First-principles data

UGa2 [#191] was studied in DFT-r2SCAN, where its sizes of spin moments (with spin-orbit coupling, U) equals 2.38 μB.

Within r²SCAN+U+rVV10, HgMnSbI6 [P312] is found to have a sizes of spin moments (with spin-orbit coupling, Hg) of 0.22 μB, a sizes of spin moments (with spin-orbit coupling, Mn) of 4.58 μB and a net spin moment (with spin-orbit coupling) of 4.29 μB per formula unit.

YSc2Au [#63] was studied in DFT-r2SCAN, where its sizes of spin moments (with spin-orbit coupling, Y) equals 0.22 μB, its sizes of spin moments (with spin-orbit coupling, Sc) equals 0.22 μB and its net spin moment (with spin-orbit coupling) equals 1.52 μB per formula unit.

Cs3HgMn2Cl9 [#166] was studied in r²SCAN+U+rVV10, where its sizes of spin moments (with spin-orbit coupling, Mn) equals 4.47 μB.

Within DFT-r2SCAN, TiTa8Nb2 [C2/m] is found to have a sizes of spin moments (with spin-orbit coupling, Ti) of 0.57 μB.

Within r²SCAN+rVV10, Eu4Bi3 [#220] is found to have a sizes of spin moments (with spin-orbit coupling, Eu) of 6.80 μB.

Within DFT-r2SCAN, Hf2Ti3Fe2 [#12] is found to have a sizes of spin moments (with spin-orbit coupling, Fe) of 1.15 μB.

FeRhPdPt [#119] was studied in DFT-r2SCAN, where its sizes of spin moments (with spin-orbit coupling, Fe) equals 3.44 μB, its sizes of spin moments (with spin-orbit coupling, Rh) equals 0.98 μB, its sizes of spin moments (with spin-orbit coupling, Pd) equals 0.42 μB, its sizes of spin moments (with spin-orbit coupling, Pt) equals 0.48 μB and its net spin moment (with spin-orbit coupling) equals 5.11 μB per formula unit.

Within DFT-r2SCAN, La2CuPtO6 [#11] is found to have a sizes of spin moments (with spin-orbit coupling, Cu) of 0.52 μB.

Within DFT-r2SCAN, VMnIr6 [P-6m2] is found to have a sizes of spin moments (with spin-orbit coupling, Mn) of 3.31 μB.

Within DFT-r2SCAN, La3NiPt8 [Cm] is found to have a sizes of spin moments (with spin-orbit coupling, Ni) of 0.89 μB.

Within r²SCAN+U, SrW2O6 [#12] is found to have a sizes of spin moments (with spin-orbit coupling, W) of 0.44 μB and a net spin moment (with spin-orbit coupling) of 1.96 μB per formula unit.

Within DFT-r2SCAN, BaScOsO6 [P312] is found to have a sizes of spin moments (with spin-orbit coupling, Os) of 0.40 μB and a net spin moment (with spin-orbit coupling) of 0.89 μB per formula unit.

Within DFT-r2SCAN, Zr4TaAl3 [#140] is found to have a sizes of spin moments (with spin-orbit coupling, Zr) of 0.36 μB.

Within r²SCAN+U, Cu2NiPaO6 [#15] is found to have a sizes of spin moments (with spin-orbit coupling, Cu) of 0.65 μB and a sizes of spin moments (with spin-orbit coupling, Ni) of 1.09 μB.

Within DFT-r2SCAN, KHgBe2F8 [#12] is found to have a sizes of spin moments (with spin-orbit coupling, Hg) of 0.30 μB.